the study of a defect (r2SCAN, against HSE06's band edges) gives Pd on Ga's site in CuZn2GaTe4 in I-42m a mid-gap defect formation energy in the most favourable chemical-potential limit of 1.03 eV.
the study of a defect (r2SCAN, against HSE06's band edges) gives Vac_Zn in Zn₂TiO₄ in P4₃22, No. 95 a mid-gap defect formation energy in the most favourable chemical-potential limit of 1.02 eV.
the study of a defect (r2SCAN+rVV10, against HSE06's band edges) predicts that interstitial S in W(N3)6 in P-3 has a mid-gap defect formation energy in the most favourable chemical-potential limit of 0.76 eV and a midgap interstitial formation energy E_form relative to the elemental phase of 0.16 eV.
the study of a defect (r2SCAN, against HSE06's band edges) predicts that interstitial H in Cu2In2SeS3 in C2 has a mid-gap defect formation energy in the most favourable chemical-potential limit of 1.38 eV.
the study of a defect (r2SCAN+rVV10, against HSE06's band edges) predicts that Mgᵢ in ordered In₀.₇₅Al₀.₂₅As in P4̄3m, No. 215 has a mid-gap defect formation energy in the most favourable chemical-potential limit of 0.82 eV and a midgap interstitial formation energy E_form relative to the elemental phase of 0.00 eV.
the study of a defect (r2SCAN+rVV10, against HSE06's band edges, with one trapped carrier's self-interaction removed) gives Pᵢ in CsK₂Au₃Sb₂ in R3̄m, No. 166 a mid-gap defect formation energy in the most favourable chemical-potential limit of 1.71 eV and a midgap interstitial formation energy E_form relative to the elemental phase of 1.49 eV.
the study of a defect (r2SCAN, against HSE06's band edges) gives interstitial F in TiSn7O16 in Immm a mid-gap defect formation energy in the most favourable chemical-potential limit of 2.79 eV and a midgap interstitial formation energy E_form relative to the elemental phase of 0.10 eV.
the study of a defect (r2SCAN, against HSE06's band edges) gives Mnᵢ in BaZn₂O₃ in Immm, No. 71 a mid-gap defect formation energy in the most favourable chemical-potential limit of 2.99 eV and a midgap interstitial formation energy E_form relative to the elemental phase of 1.96 eV.
the study of a defect (r2SCAN, against HSE06's band edges, with one trapped carrier's self-interaction removed) predicts that Sn on V's site in Ca7V3N9 in P21/m has a mid-gap defect formation energy in the most favourable chemical-potential limit of 4.11 eV.
the study of a defect (r2SCAN+rVV10, against HSE06's band edges) gives interstitial Co in alacranite (As8S9) in P2/c a mid-gap defect formation energy in the most favourable chemical-potential limit of 1.90 eV and a midgap interstitial formation energy E_form relative to the elemental phase of 0.68 eV.
the study of a defect (r2SCAN, against HSE06's band edges) predicts that interstitial Cl in AgZn3InS5 in P1 has a mid-gap defect formation energy in the most favourable chemical-potential limit of 2.37 eV and a midgap interstitial formation energy E_form relative to the elemental phase of 1.17 eV.
the study of a defect (r2SCAN+rVV10, against HSE06's band edges) gives Pb_Sc in Sc₂GeTe₄ in C2/m, No. 12 a mid-gap defect formation energy in the most favourable chemical-potential limit of 0.32 eV and a formation energy of the defect on its preferred site (Fermi level at midgap, most favourable chemical potentials) of 0.32 eV.
the study of a defect (r2SCAN, against HSE06's band edges) gives Hᵢ in Ba₃SnO₄ in Pmn2₁, No. 31 a mid-gap defect formation energy in the most favourable chemical-potential limit of 0.17 eV.
the study of a defect (r2SCAN+rVV10, against HSE06's band edges) gives interstitial H in AgSbSe in Pnma a mid-gap defect formation energy in the most favourable chemical-potential limit of 1.74 eV.
the study of a defect (r2SCAN, against HSE06's band edges) gives Oᵢ in ordered Mg₀.₇₅Hg₀.₂₅S in P4̄3m, No. 215 a mid-gap defect formation energy in the most favourable chemical-potential limit of 1.86 eV and a midgap interstitial formation energy E_form relative to the elemental phase of -0.73 eV.
the study of a defect (r2SCAN, against HSE06's band edges) gives Nᵢ in Bi₇Ta₃O₁₈ in P1, No. 1 a mid-gap defect formation energy in the most favourable chemical-potential limit of 3.93 eV and a midgap interstitial formation energy E_form relative to the elemental phase of 2.90 eV.